Simulation summary

- clean Ru(0001), C atom (bonded to 3 H and C) of intact adsorbed BuNH2, 0.99 nm⁻² coverage: PBEsol ΔSCF on r2SCAN+rVV10 geometries (remark: its lab check passed, but had no case like this) core-level C 1s binding energy (from the Fermi level, calibrated to one measured line) 284.44 eV
- a-SiO2 with OH coverage of 4.1 nm⁻², C atom (in a molecule with no bond to the surface; bonded to H and 2 C; one of 2 alike) of intact adsorbed pyrrole, 0.69 nm⁻² coverage: r2SCAN ΔSCF on r2SCAN+rVV10 geometries (remark: its lab check passed, but had no case like this; one small patch, and a learned potential made the glass; the surface is metastable, as it has a lower form) core-level C 1s binding energy (from the vacuum level of the adsorbate-free surface, calibrated to one measured line) 290.03 eV
- bare monoclinic-phase HfO2 (-111) substrate, C atom (bonded to H, O and 2 C) of intact adsorbed iPrOH, 0.76 nm⁻² coverage: PBEsol ΔSCF on r2SCAN+rVV10 geometries (remark: its lab check passed, but had no case like this) core-level C 1s binding energy (from the vacuum level of the adsorbate-free surface, calibrated to one measured line) 291.90 eV
- clean Mo(110), C atom (bonded to 3 H and C) of intact adsorbed HexSH, 0.89 nm⁻² coverage: r2SCAN ΔSCF on r2SCAN+rVV10 geometries (remark: its lab check passed, but had no case like this; at best metastable, as a reacted form is lower; the hole is probably overscreened in this small cell) core-level C 1s binding energy (from the Fermi level, calibrated to one measured line) 285.02 eV
- clean Si-Co-Si trilayer-terminated CoSi2(111), C atom (bonded to H, 2 C and Zr; one of 5 alike) of intact adsorbed ZrCp(NMe2)3, 0.91 nm⁻² coverage: PBEsol ΔSCF on r2SCAN+rVV10 geometries (remark: its lab check passed, but had no case like this; the hole is probably overscreened in this small cell; a charge-transfer final state, so the main line may lie higher) core-level C 1s binding energy (from the Fermi level, calibrated to one measured line) 285.10 eV
- β-Si3N4(0001) slab terminated by 6.0 NH2 and 6.0 NH per square nanometer of surface, C atom (in C7H14HfN3; bonded to 3 H and N; one of 2 alike) of the adsorbed product of the step N-Hf(C5H5)(NMe2)2* + N2H4 → N-Hf(C5H5)(NMe2)(NHNH2)* + HNMe2 (earlier: HfCp(NMe2)3 binds at N-H and loses NMe2 as HNMe2), 0.67 nm⁻² coverage: PBEsol ΔSCF on r2SCAN+rVV10 geometries (remark: its lab check passed, but had no case like this; the product may have lower forms) core-level C 1s binding energy (from the vacuum level of the adsorbate-free surface, calibrated to one measured line) 289.59 eV
- pristine (0001) facet of α-phase Al2O3, C atom (bonded to 3 H and Si; C-Si 1.86 Å) of intact adsorbed SiMe3(OMe), 0.73 nm⁻² coverage: r2SCAN ΔSCF on r2SCAN+rVV10 geometries (remark: its lab check passed, but had no case like this; at best metastable, as a reacted form is lower) core-level C 1s binding energy (from the vacuum level of the adsorbate-free surface, calibrated to one measured line) 290.19 eV
- pristine RuAl (110) facet, C atom (bonded to 2 O and C, and to Ru of the surface) of intact adsorbed EtCOOH, 1.00 nm⁻² coverage: r2SCAN ΔSCF on r2SCAN+rVV10 geometries (remark: its lab check passed, but had no case like this) core-level C 1s binding energy (from the Fermi level, calibrated to one measured line) 286.64 eV
- gaseous (diethylamino)trimethylsilane (SiMe3(NEt2)), C atom (bonded to 2 H, N and C; one of 2 alike), isolated-molecule calculation: r2SCAN ΔSCF on r2SCAN+rVV10 geometries core-level C 1s binding energy (from the vacuum level, calibrated to one measured line) 291.10 eV, core-level C 1s binding-energy shift (relative to C bonded to 4 H in gaseous CH4) 0.26 eV, initial-state part of the C 1s shift (relative to C bonded to 4 H in gaseous CH4) 1.18 eV, final-state (screening) part of the C 1s shift (relative to C bonded to 4 H in gaseous CH4) -0.92 eV
- clean (010) face of orthorhombic NiSi (Pnma, shortest axis b), C atom (bonded to 2 H, N and C; one of 2 alike) of intact adsorbed HNEt2, 0.89 nm⁻² coverage: PBEsol ΔSCF on r2SCAN+rVV10 geometries (remark: its lab check passed, but had no case like this; the thin slab distorts; the surface is metastable, as it has a lower form) core-level C 1s binding energy (from the Fermi level, calibrated to one measured line) 286.24 eV
- clean Ir(111), C atom (in C6H18HfN3; bonded to 3 H and N; C-N 1.47 Å; one of 5 alike) of the adsorbed product of the step Hf(NMe2)4 → Hf(NMe2)3* + NMe2*, 0.98 nm⁻² coverage: r2SCAN ΔSCF on r2SCAN+rVV10 geometries (remark: its lab check passed, but had no case like this; the product may have lower forms) core-level C 1s binding energy (from the Fermi level, calibrated to one measured line) 285.30 eV
- Si(100)-(2×1), with one H on each dimer atom, C atom (in C5H5Co; bonded to H, 2 C and Co; one of 5 alike) of the adsorbed product of the step Si-H* + CoCp2 → Si-Co(C5H5)* + CpH, coverage 0.85 per nm²: r2SCAN ΔSCF on r2SCAN+rVV10 geometries (remark: its lab check passed, but had no case like this; the product may have lower forms; less sure, as electrons probably drifted into a level that the hole pulls down) core-level C 1s binding energy (from the vacuum level of the adsorbate-free surface, calibrated to one measured line) 289.40 eV